- CsPdO6Cl (space group P312): DD-r2SCANH calculated minimum direct band gap 3.623 eV
- Zn₃Hg₂MgTe₆ (space group P3m1): evGW0@PBEsol calculated minimum direct band gap 1.071 eV
- Ga₂Al₂Co₃Mn (space group P4/mmm), ordered P4/mmm structure with 17% unlike-atom pairs: OFR2 near-Fermi-level density of states (DOS, window half-width ≈ 0.4 eV) 0.452 states/eV per atom, spin polarization near the Fermi level 0.50 %, largest on-site spin moment 2.508 Bohr magnetons
- cubic Hf3N4 (space group I-43d), -1.2% uniaxial strain along [111]: HISS conduction-band effective mass 0.38 mₑ
- NiAs-type AlAs, -2% (0001) biaxial strain: AM05 (remark: doubtful) ΔE vs. the undeformed cell 6.417 meV per atom
- Mo₂HfS₈ (space group P3̄m1): rVV10 volume 25 Å3/atom
- Lu₂S₃ (space group Pnma): rev-vdW-DF2 conduction-band effective mass 0.41 mₑ
- Pt₃Co₃MoTi (space group P4̄m2), constrained to the TiMoCo₃Al₃ lattice: PBEsol magnetic moment per atom 0.3 Bohr magnetons per atom
- CsCl-type CaTe: SevenNet-l3i5 (machine-learned potential) E_f -1.4 eV/atom; vs lab value: CaTe (Fm-3m): formation enthalpy -272.1 kJ/mol
- Mg2HgZnSe4 (space group R3m): PET-OMat-S (machine-learned potential) bulk elastic modulus 46 GPa
- monoclinic Cu2SiS3 (space group Cc): LDA (remark: doubtful: it includes the strain energy of another functional's geometry) E_f -0.6 eV/atom
- Ba₄SnGeBi₄ (space group Cm), +1.2% (010) biaxial strain: r²SCAN volume 39 Å3/atom
- GaCaF₅ (space group Immm): HSE06+BSE binding energy E_bind of the lowest momentum-direct exciton 1.987 eV, optical gap (lowest bright exciton) 6.687 eV, refractive index n at 589 nm with electron-hole interaction 1.428
- HfTi2PdNi3Sb4 (space group Pm): rev-vdW-DF2 (remark: doubtful: it includes the strain energy of another functional's geometry) E_f -0.5 eV/atom
- TiCdN₂ (space group I4̄2d), constrained to the ZnTiN₂ lattice: DD-RSH-CAM calculated electronic band gap 2.9 eV
- In₉CuAg₂ (space group C2/m): PET-OMat-S (machine-learned potential) (remark: doubtful: it relaxed to a cell whose proportions differ from the given one's by over 8%) volume 24 Å3/atom